gas-phase reaction Mg(mmp)2 → Mg(mmp) + mmp, mmp: 1-methoxy-2-methyl-2-propoxo / a collision-limit estimate on ωB97M(2)//PBE0-D3(BJ) (remark: not checked against measurements) / log₁₀ of the upper-bound high-pressure-limit rate coefficient in s⁻¹ at 200 °C: -31.9 / log₁₀ of the upper-bound high-pressure-limit rate coefficient in s⁻¹ at 300 °C: -22.6 / log₁₀ of the upper-bound high-pressure-limit rate coefficient in s⁻¹ at 400 °C: -16.0
Si(111):H (1 H per top Si) + 3.5 HF/nm², recoil ejection of SiF3 from the surface, kick along the outward normal to the group SiF3 as a whole, which has 1 Si-Si bond to the surface and whose Si lies 0.93 Å below the highest atom, 1.15 nm² cell at 0 K, one trajectory after a recoil of 4.498 eV / r2SCAN molecular dynamics / change in SiF3 height from 0 to 16.3 fs: 0.50 Å / change in SiF3 height from 0 to 35.8 fs: 1.03 Å / change in SiF3 height from 0 to 58.3 fs: 1.51 Å / change in SiF3 height from 0 to 91.3 fs: 2.01 Å / change in SiF3 height from 0 to 151.3 fs: 2.51 Å
doubly H-occupied O vacancy in amorphous Ga2O3, mean over sites / HISS + transition-state theory with r2SCAN prefactors (remark: a learned potential made the glass; not checked against measurements) / log10 of the hop rate (s⁻¹) for the lowest-barrier H jump between metal atoms, charge state 0, 100 °C: 0.9 / log10 of the hop rate (s⁻¹) for the lowest-barrier H jump between metal atoms, charge state 0, 250 °C: 4.4 / log10 of the hop rate (s⁻¹) for the lowest-barrier H jump between metal atoms, charge state 0, 400 °C: 6.3
bare W(110), HfCl4 adsorbed on a full inhibitor layer of iodoethane (bound by EtI → C2H4* + I* + ½ H2; 2.7 per nm²), 1.48 nm² cell / r2SCAN+rVV10 (remark: not checked against measurements) / molecular ΔE_ads (negative for binding): -0.56 eV
a-SiO2 with OH:Si = 1:6 (Si36O75H6 cell), one N2 molecule, at one cell's bottleneck, in a ring of 7 Si and 7 O atoms, centred 2.01 Å from the nearest atom of the undisturbed glass, closest contact N to O 2.50 Å / r2SCAN on r2SCAN+rVV10 geometries (remark: not checked against measurements; the glass is a bond-switching model) / E_a for permeation (highest transition state on the easiest route through the glass vs. the free gas): 1.37 eV / overall diffusion barrier along the optimal minimum-energy path (MEP) through the glass, referenced to the lowest-energy site: 1.39 eV
*CH3CH → *CH2CH + *H on CoSi2(111) (Si-terminated) / RPBE//rev-vdW-DF2 (remark: not checked against measurements) / ΔE of reaction with adsorbates at infinite separation: 0.13 eV
a-SiO2 (4.1 Si-CH3/nm²), C atom (bonded to 3 H and C; C-C 1.50 Å) of intact adsorbed AlMe2(OiPr), coverage 0.69 per nm² / r2SCAN ΔSCF on r2SCAN+rVV10 geometries (remark: not checked against measurements; one small patch, and a learned potential made the glass) / chemical shift of the C 1s binding energy against C with 3 H and one C as neighbours in the free AlMe2(OiPr) molecule: -0.85 eV / initial-state part of the C 1s shift (relative to C bonded to 3 H and C in gaseous AlMe2(OiPr)): 0.19 eV / final-state (screening) part of the C 1s shift (relative to C bonded to 3 H and C in gaseous AlMe2(OiPr)): -1.04 eV
fourth transition state in the aqueous cleavage of the Al-O bond of Al(OH)2(H2O)-OAl(OH)2(H2O) (a cluster model of Al2O3) by HO2⁻ (keeping its O-O bond), 3 further explicit waters, etchant at 1 mol/L, a path on which the metal first binds the new group; at this point: Al-O breaks / ωB97M-V/SMD//B3LYP-D4 / Wiberg index of the scissile Al–O bond to the leaving group: 0.17 / q_IAO(central Al): 1.47 e / net atomic charge of the leaving O from IAO population analysis: -0.89 e
reaction Ti(CH3)(Cp)* → Ti(Cp)* + CH3* on Al-terminated Al3Ti(110) / optB88-vdW//rev-vdW-DF2 (remark: the same calculation in rev-vdW-DF2 missed its lab check) / E_a from the adsorbed reactant: 0.27 eV
anatase titanium dioxide (space group I4_1/amd, no. 141), F incorporated on the O sublattice adjacent to interstitial H, charge +2 / r²SCAN (remark: such values missed their lab check) / O 1s binding energy shift relative to defect-free bulk in the initial-state approximation (single atom 2.0 Å from the defect centre): 0.91 eV / O 1s binding energy shift relative to defect-free bulk in the initial-state approximation (single atom 2.1 Å from the defect centre): 0.08 eV / O 1s binding energy shift relative to defect-free bulk in the initial-state approximation (single atom 2.2 Å from the defect centre): 0.09 eV / O 1s binding energy shift relative to defect-free bulk in the initial-state approximation (single atom 2.7 Å from the defect centre): 0.14 eV / O 1s binding energy shift relative to defect-free bulk in the initial-state approximation (single atom 3.0 Å from the defect centre): 0.12 eV / ΔE_B(O 1s) relative to the perfect crystal (initial state, mean of 2 atoms 3.6 Å from the defect centre): 0.21 eV
the gas-phase dissociative electron attachment e⁻ + Pb(OH)2 → Pb(OH) + OH⁻ / ωB97M-V//ωB97X-D3(BJ) (remark: not checked against measurements) / 0 K thermochemical limit for the reaction: 1.66 eV
bare Ru(0001) slab, reaction [C4H9S]* + Hf(NMe2)4 → NMe2* + [C4H9S]Hf(NMe2)3 (Hf(NMe2)4 = tetrakis(dimethylamido)hafnium) at a full inhibitor layer of butanethiol (bound by BuSH → C4H9S* + ½ H2; 5.7 per nm²), less one molecule per cell,, 1.57 nm² cell, gas at 10 Pa / transition-state theory on optB88-vdW//r2SCAN+rVV10 (remark: not checked against measurements; from a constrained structure, not a true saddle; the final products' energy is unknown; with estimated vibrations) / lg(r_net / s⁻¹) per site, competing pathways excluded, T = 150 °C: -53.1 / lg(r_net / s⁻¹) per site, competing pathways excluded, T = 250 °C: -44.2 / lg(r_net / s⁻¹) per site, competing pathways excluded, T = 350 °C: -38.2